Calculated properties

With PBEsol on HSE06 geometries, we obtain for an interstitial C atom in diamond cubic Si (charge +1, spin 1/2, about C2v symmetry, nucleus: Si with 4 Si at 2.34 to 2.36 Å, 6.77 Å from the atom with the most spin, mean of 4 alike) (remark: another electronic state than HSE06's) a net spin on the atom (in its Voronoi cell) of 0.002 electrons.
Calculations on interstitial H in HfZrO4 (space group Pc) (polar orthorhombic phase, Hf and Zr in alternate (001) planes, charge 0, spin 1/2, about C1 symmetry, nucleus: Hf with 7 O at 2.04 to 2.31 Å and 1 H at 2.41 Å, 3.37 Å from the atom with the most spin) with DD-PBE0 on HSE06 geometries (remark: this charge is never the stable one) yield a net spin on the atom (in its Voronoi cell) of 0.040 electrons.
With hybrid DFT (HSE06), we obtain for an interstitial Au atom in beta-Si3N4 (charge 0, spin 1/2, about C3h symmetry, nucleus: Si with 4 N at 1.72 to 1.75 Å, 3.09 Å from the atom with the most spin, mean of 6 alike) a net spin on the atom (in its Voronoi cell) of 0.002 electrons.
Calculations on a Sn-site vacancy next to an interstitial H atom in rutile SnO2 (space group P42/mnm) (charge -2, spin 1/2, about C1 symmetry, nucleus: Sn with 6 O at 1.94 to 2.13 Å, 2.1 Å from the atom with the most spin) with PBEsol on HSE06 geometries yield a net spin on the atom (in its Voronoi cell) of -0.006 electrons.
With hybrid DFT (HSE06), we obtain for C on Si's site next to C on Si's site in α-quartz SiO2 (space group P3221) (charge +1, spin 1/2, about C1 symmetry, nucleus: Si with 4 O at 1.60 to 1.66 Å, 1.66 Å from the atom with the most spin) a net spin on the atom (in its Voronoi cell) of 0.000 electrons, a net s spin on the atom (in its PAW sphere) of -0.005 electrons, a net p spin on the atom (in its PAW sphere) of -0.008 electrons and a net d spin on the atom (in its PAW sphere) of 0.005 electrons.
With DD-PBE0 on HSE06 geometries, we obtain for Si-site Cu in 4H-SiC (4H polytype, charge 0, spin 3/2, on the hexagonal site of Si, about C3v symmetry, nucleus: Si with 4 C at 1.86 to 1.89 Å, 3.09 Å from the atom with the most spin, mean of 6 alike) a net spin on the atom (in its Voronoi cell) of 0.013 electrons.
With r²SCAN on HSE06 geometries, we obtain for O-site N next to an interstitial F atom in monoclinic HfO2 (space group P21/c) (charge -1, spin 1/2, on the O site with 3 Hf at a mean 2.08 Å, about C1 symmetry, nucleus: Hf with 7 O at 2.05 to 2.31 Å and 1 F at 2.20 Å, 4.19 Å from the atom with the most spin) (remark: this charge is never the stable one) a net spin on the atom (in its Voronoi cell) of 0.005 electrons.
Calculations on O-site N next to an interstitial H atom in HfSiO4 (space group I41/amd) (charge +1, spin 1/2, about C1 symmetry, nucleus: O with 1 Si at 1.64 Å and 2 Hf at 2.12 to 2.31 Å, 2.77 Å from the atom with the most spin) with r²SCAN on HSE06 geometries (remark: this charge is never the stable one) yield a net spin on the atom (in its Voronoi cell) of 0.030 electrons.
With r²SCAN on HSE06 geometries, we obtain for an In-site vacancy next to a P-site vacancy in zinc-blende InP (charge -1, spin 1/2, about C3v symmetry, nucleus: In with 4 P at 2.56 to 2.58 Å, 4.01 Å from the atom with the most spin, mean of 6 alike) (remark: this charge is never the stable one) a net spin on the atom (in its Voronoi cell) of 0.005 electrons.
With PBEsol on HSE06 geometries, we obtain for Si-site Cu in sinoite (Si2N2O) (charge 0, spin 3/2, about C1 symmetry, nucleus: Si with 1 O at 1.61 Å and 3 N at 1.71 to 1.77 Å, 3.16 Å from the atom with the most spin) a net spin on the atom (in its Voronoi cell) of 0.010 electrons.